{"formula": "θ-Al2O3", "sg": "No. 12", "case": "vacancy-F pair (V_O–F_O), charge 0, spin 1/2, on the O site with 3 Al at a mean 1.83 Å and the O site with 3 Al at a mean 1.79 Å, about C1 symmetry, nucleus: O with 3 Al at 1.75 to 1.89 Å, 3.09 Å from the atom with the most spin", "xc": "PBEsol on HSE06 geometries", "isotropic ¹⁷O HFCC [MHz]": -41.0, "electron–nuclear dipolar coupling constant T for ¹⁷O (A∥ = A_iso + 2T) [MHz]": -4.05, "¹⁷O CQ [MHz]": 2.51, "Voronoi atomic spin population ρ [electrons]": 0.036}
{"formula": "ferroelectric orthorhombic HfO2", "case": "O-Zr pair (O_i–Zr_Hf), charge -1, spin 1/2, about C1 symmetry, nucleus: O with 3 Hf at 2.05 to 2.15 Å, 2.48 Å from the atom with the most spin", "xc": "r2SCAN on HSE06 geometries", "remark": "this charge is never the stable one; the electron may be partly the host's own; in a test radical the isotropic part was over 25% off the all-electron value", "isotropic ¹⁷O HFCC [MHz]": -7.73, "electron–nuclear dipolar coupling constant T for ¹⁷O (A∥ = A_iso + 2T) [MHz]": -6.30}
{"formula": "baddeleyite (ZrO2)", "case": "Ge-C pair (Ge_Zr–C_O), charge -1, spin 1/2, on the O site with 4 Zr at a mean 2.21 Å, about C1 symmetry, nucleus: O with 3 Zr at 2.05 to 2.17 Å, 3.09 Å from the atom with the most spin", "xc": "PBEsol on HSE06 geometries", "remark": "this charge is never the stable one", "isotropic ¹⁷O HFCC [MHz]": -5.17, "electron–nuclear dipolar coupling constant T for ¹⁷O (A∥ = A_iso + 2T) [MHz]": -3.53, "¹⁷O CQ [MHz]": -0.63, "Voronoi atomic spin population ρ [electrons]": 0.027}